We ran EAM (force field) on Ti2CoAl2 (I4mm) and found that its bulk modulus is 90 GPa.

We ran PET-MAD-S 1.6 (machine-learned potential) on Cu4TiGeSe3S3 (Cm) (periodic 1/1 multilayer) and found that its bulk modulus is 70 GPa.

When PdTeSe (P3m1) (3 + 3 superlattice) is calculated with r2SCAN+D3(BJ), the bulk modulus is 66 GPa.

We ran LDA on LiSeAsS (Pm) and found that its bulk modulus is 42 GPa.

We ran MACE-MPA-0 (machine-learned potential) on MoWIr2Co4 (Amm2) (periodic 1/1 multilayer) and found that its bulk modulus is 287 GPa.

When ordered Cr5Sn0.5Ge0.5 (Cmmm) (periodic 1/1 multilayer) is calculated with PET-OMat-S (machine-learned potential), the bulk modulus is 192 GPa.

We ran rVV10 on TaNbS (P4mm) (periodic 1/1 multilayer) and found that its bulk modulus is 85 GPa.

We ran SevenNet-0 (machine-learned potential) on Ti4AlGaO2 (P-3m1) (periodic 2/2 multilayer) and found that its bulk modulus is 135 GPa.

When Nb2Co4AlGa (P4/nmm) (2 + 2 superlattice) is calculated with MACE-MPA-0 (machine-learned potential), the bulk modulus is 209 GPa.

We ran PET-MAD-S 1.6+D3(BJ) (machine-learned potential) on Ca2CdZnSe4 (Pmm2) and found that its bulk modulus is 45 GPa.

We ran r2SCAN on ordered Mo0.5W0.5 (P4/nmm) (periodic 4/4 multilayer) and found that its bulk modulus is 296 GPa.

We ran PET-OMAD-S (machine-learned potential) on KNaCu2TeSe (P-3m1) (periodic 2/2 multilayer) and found that its bulk modulus is 36 GPa.

When ordered In0.5Ga0.5As (P3m1) (periodic 2/2 multilayer) is calculated with GFN1-xTB (tight binding), the bulk modulus is 58 GPa.

We ran PET-OMAD-S (machine-learned potential) on Y4CdPdAg2 (P4/nmm) (periodic 2/2 multilayer) and found that its bulk modulus is 73 GPa.

When ordered Ta0.5Nb0.5S2 (P-6m2) (periodic 1/1 multilayer) is calculated with rVV10, the bulk modulus is 53 GPa.

We ran PBEsol on Sc4Ir2CoNi (R-3m) (periodic 1/1 multilayer) and found that its bulk modulus is 153 GPa.

We ran PET-OMAD-S (machine-learned potential) on PdAgAuSe (C2/m) (periodic 2/2 multilayer) and found that its bulk modulus is 94 GPa.

When Hf2Ti2In2AlGa (Pmm2) (periodic 1/1 multilayer) is calculated with PET-OMat-S (machine-learned potential), the bulk modulus is 100 GPa.